Crystal, Space group, System, Theory, Remark, Result, experimental value
Al₄CoNiRu₂, "Immm, No. 71", -, SevenNet-0 (machine-learned potential), -, average volume per atom 13 Å³/atom, -
C₁₄H₄S₁₂, "P1̄, No. 2", -, r²SCAN-L, -, theoretical E_gap 1.2 eV, -
Ga₂N₅Sc₃, "C2/m, No. 12", -, PBEsol, -, average volume per atom 11 Å³/atom, -
MnFe2SiGe, Pmma, -, PET-OMat-S (machine-learned potential), -, average volume per atom 13 Å³/atom, -
HfMg₄Sc₆Zr, "I4/mmm, No. 139", +1% (001) biaxial strain, HISS, -, D(E) averaged from about 0.4 eV below to about 0.4 eV above EF 0.672 states/eV per atom; strain energy per atom 0.529 meV/atom; average in-plane stress (tensile positive) 0.373 GPa, -
CoMnPtSn, "F4̄3m, No. 216", at 4 GPa, r2SCAN, -, D(E) averaged from about 0.2 eV below to about 0.2 eV above EF 0.188 states/eV per atom; mean Fermi velocity ⟨vF⟩ 9.065 10⁵ m/s; spin polarization near the Fermi level 48.94 %; maximum site-projected spin moment 3.914 μB, -
AgAu₄Sb, "C2/m, No. 12", -, r2SCAN, -, average distance from the Sb site to its 12 nearest neighbors 3.013 Å, -
In₈N₇Sb, "P4̄m2, No. 115", -, r2SCAN, -, formation energy 0.1 eV/atom, -
C₃Y₄, "I4̄3d, No. 220", at 4.5 GPa, mTASK, -, hole conductivity effective mass (directional harmonic mean) 0.209 m0, -
CS2, P-3m1, -, LDA, -, formation energy 1.2 eV/atom, -
Hf₂NbSb, "Ama2, No. 40", -, PBEsol, -, D(E) averaged from about 0.2 eV below to about 0.2 eV above EF 1.159 states/eV per atom, -
In₅Ti₄Zn, "P4/mmm, No. 123", -, vdW-DF3-opt2, -, D(E) averaged from about 0.2 eV below to about 0.2 eV above EF 0.827 states/eV per atom, -
C₃H₉ISn, "P2₁/m, No. 11", at 4.5 GPa, PET-OMAD-S+D3(BJ) (machine-learned potential), -, average volume per atom 10 Å³/atom, -
Ge₂Ni₃Pd, "P3m1, No. 156", -, PBEsol, -, average volume per atom 12 Å³/atom, -
P₂Pd₈Sb, "C2/m, No. 12", -0.75% (100) biaxial strain, HSE06, -, theoretical E_gap 0.0 eV, -
Al₃GaMn, "Imma, No. 74", -, PET-OMat-S (machine-learned potential), -, compression modulus 87 GPa, -
Al₅LaSr₄, "P4/mmm, No. 123", lattice parameters set to Sr₄Mg₅La values, r2SCAN, -, mean NN distance 3.555 Å; mean first-shell distance ⟨R⟩ for the Al site 3.710 Å, -
lanthanum copper oxysulfide, "P4/nmm, No. 129", -, HSE06, -, theoretical minimum direct energy gap 2.926 eV; hole conductivity effective mass (directional harmonic mean) 0.781 m0, "band gap 3.1 eV (ZrCuSiAs type, direct)"
CaGa₂, "P6/mmm, No. 191", -, LDA, -, average volume per atom 21 Å³/atom, -
As₄Rb₄TiZr, "I222, No. 23", -, HSE06, -, average volume per atom 36 Å³/atom, -
AgAu₃In₃Sb₂, "I4̄m2, No. 119", "(110) biaxial strain, ε∥ = -3%, ε⊥ = 0", HSE06, -, theoretical E_gap 0.0 eV, -
Ca₂N₃Nb, "C2/c, No. 15", -3% (010) biaxial strain, PBEsol, -, hole conductivity effective mass (directional harmonic mean) 1.506 m0; strain energy per atom 14.57 meV/atom; average in-plane stress (tensile positive) -4.970 GPa, -
Ge₃Ni₂RhSc₃, "Amm2, No. 38", "[001], [010] shear strain component = +4.5%", r2SCAN, -, D(E) averaged from about 0.2 eV below to about 0.2 eV above EF 0.464 states/eV per atom; strain energy per atom 7.841 meV/atom; shear stress σs 3.524 GPa, -
europium trifluoride, "P6₃/m, No. 176", -, PBEsol, -, D(E) averaged from about 0.2 eV below to about 0.2 eV above EF 2.344 states/eV per atom; spin polarization near the Fermi level 100 %; maximum site-projected spin moment 5.918 μB, -
Na2CdSnSe4, I-4, -, LDA, -, average electron effective mass 0.20 m0, -
Cu3Au-type Pd₃Sn, -, -, BEEF-vdW, -, vL (polycrystal) 4.344 km/s; S-wave velocity of the polycrystalline material 2.211 km/s; θD from the mean sound velocity 287.5 K, -
AlCNbTi, "P3̄m1, No. 164", "P3̄m1 site ordering, fraction of unlike pairs = 17%", PBEsol, -, formation energy -0.7 eV/atom, -
GeHfTa, "I4/mmm, No. 139", -, PET-OMat-S (machine-learned potential), -, Voigt–Reuss–Hill shear modulus 72.70 GPa; polycrystalline Young's modulus (Hill) 189.0 GPa; stiffness matrix element C11 218.6 GPa; stiffness matrix element C12 169.2 GPa; stiffness matrix element C13 80.37 GPa; stiffness matrix element C33 321.6 GPa, -
Nb₇Sn, "I4/mmm, No. 139", +1.2% (110) biaxial strain, PBEsol, -, average volume per atom 18 Å³/atom, -
Au₃Zr, "Pmmn, No. 59", -3% (010) biaxial strain, OFR2, -, D(E) averaged from about 0.2 eV below to about 0.2 eV above EF 0.488 states/eV per atom, -
Ca8Te3SeH8, C2/m, on the lattice of Sr8Te3SeH8, N12, -, theoretical minimum direct energy gap 1.072 eV, -
AlAuSe₄Si, "I4̄, No. 82", -, LDA, doubtful, hole conductivity effective mass (directional harmonic mean) 1.171 m0, -